At the r2SCAN + SOC level, MgAgCsBr4 [P2_1/m] shows a magnitude of the valence-band spin splitting of 0.00 meV, a valence-band spin-splitting coefficient α of 0.00 eV Å, a spin-orbit-induced spin splitting in the conduction band of 0.00 meV and a spin-splitting strength α in the conduction band of 0.00 eV Å.

According to r2SCAN + SOC, Ag2BaGeF8 [P2/m] has a magnitude of the valence-band spin splitting of 0.00 meV, a valence-band spin-splitting coefficient α of 0.00 eV Å, a spin-orbit-induced spin splitting in the conduction band of 0.00 meV and a spin-splitting strength α in the conduction band of 0.00 eV Å.

According to r2SCAN + SOC, Sc2CaO4 [Fd-3m] has a magnitude of the valence-band spin splitting of 0.00 meV, a valence-band spin-splitting coefficient α of 0.00 eV Å, a spin-orbit-induced spin splitting in the conduction band of 0.00 meV and a spin-splitting strength α in the conduction band of 0.00 eV Å.

According to r2SCAN + SOC, CdKCs3Cl6 [R-3c] has a magnitude of the valence-band spin splitting of 0.00 meV, a valence-band spin-splitting coefficient α of 0.00 eV Å, a spin-orbit-induced spin splitting in the conduction band of 0.00 meV and a spin-splitting strength α in the conduction band of 0.00 eV Å.

At the r2SCAN + SOC level, OsC3O3Cl2 [C2/m] shows a magnitude of the valence-band spin splitting of 0.00 meV, a valence-band spin-splitting coefficient α of 0.00 eV Å, a spin-orbit-induced spin splitting in the conduction band of 0.00 meV and a spin-splitting strength α in the conduction band of 0.00 eV Å.

According to r2SCAN + SOC, C16H13NO2 [P-1] has a magnitude of the valence-band spin splitting of 0.00 meV, a valence-band spin-splitting coefficient α of 0.00 eV Å, a spin-orbit-induced spin splitting in the conduction band of 0.00 meV and a spin-splitting strength α in the conduction band of 0.00 eV Å.

At the r2SCAN + SOC level, YBiTeO6 [P-31c] shows a magnitude of the valence-band spin splitting of 0.00 meV, a valence-band spin-splitting coefficient α of 0.00 eV Å, a spin-orbit-induced spin splitting in the conduction band of 0.00 meV and a spin-splitting strength α in the conduction band of 0.00 eV Å.

According to r2SCAN + SOC, AgBi4F13 [I-4] has a magnitude of the valence-band spin splitting of 5 meV and a spin-orbit-induced spin splitting in the conduction band of 94 meV.